Simulation summary

Mg2Ir3Sn (space group R-3m) was studied in r²SCAN, where its magnitude of the Ir quadrupole coupling constant equals 580 MHz and its highest NQR transition frequency for Ir equals 290 MHz.